{"compound": "trigonal TiMo7N8 (titanium molybdenum nitride)", "space_group": "P3m1", "system": "N-site F (FN) (site 2 of 4), site fraction 1/16", "method": "r2SCAN", "N(E) within ~0.4 eV of EF [states/eV per atom]": 0.385}
{"compound": "trigonal Co-Al compound CoAl2(11-20)", "space_group": "P-3m1", "system": "6.9 Å thick layer", "method": "LDA", "work function [eV]": 4.33}
{"compound": "orthorhombic Y2HfO5 (yttrium hafnium oxide)", "space_group": "Cmcm", "system": "(0 0 1) surface plane, 16.3 Å thick layer", "method": "PBE", "ionization energy [eV]": 4.36}
{"compound": "trigonal GaAl2P3 (gallium aluminum phosphide)", "space_group": "P3m1", "system": "(11-20) surface plane, 5.8 Å thick layer", "method": "MS2", "remark": "doubtful: it includes the strain energy of another functional's geometry", "surface energy γ [J m-2]": 1.06}
{"compound": "trigonal TiHf2Si3C6", "space_group": "P31m", "method": "vdW-DF-cx", "mh* (harmonic average over directions) [m0]": 0.870}
{"compound": "Ga2Al2P3As", "space_group": "Amm2", "system": "neutral As vacancy, 32-atom cell", "method": "PBE", "computed largest gap near EF [eV]": 0.580, "computed energy gap between occupied and unoccupied states [eV]": 0.000}
{"compound": "monoclinic PdNiSi2 (palladium nickel silicide)", "space_group": "P2_1/m", "system": "(0 1 0) surface plane, 6.8 Å thick layer", "method": "r2SCAN", "N(E) within ~0.2 eV of EF [states/eV per atom]": 0.386}
{"compound": "trigonal CuCdMg2Ca2S6", "space_group": "P31m", "method": "PET-OMat-S (machine-learned potential)", "mean atomic volume [Å^3/atom]": 22.0}
{"compound": "beta-Si3N4(0001)", "space_group": "P6_3/m", "system": "5.8 Å thick layer", "experiment": "bulk Si3N4 (γ, spinel, Fd-3m): band gap = 5.05 eV", "method": "GLLB-SC", "computed Eg^dir [eV]": 4.830}
{"compound": "monoclinic Hg2TiSe4 (mercury titanium selenide)", "space_group": "C2", "method": "SevenNet-0 (machine-learned potential)", "mean atomic volume [Å^3/atom]": 29.1}
{"compound": "trigonal WSiC2", "space_group": "P3m1", "system": "neutral Si-on-C antisite defect (SiC) (next to 3 Si and 1 W), 32-atom supercell", "method": "PBEsol", "N(E) within ~0.4 eV of EF [states/eV per atom]": 0.354}
{"compound": "trigonal WSeTe", "space_group": "P3m1", "system": "W-site Sc (ScW) (site 1 of 4), site fraction 1/12", "method": "PET-OMat-S+D3(BJ) (machine-learned potential)", "substitution energy [eV]": -1.57}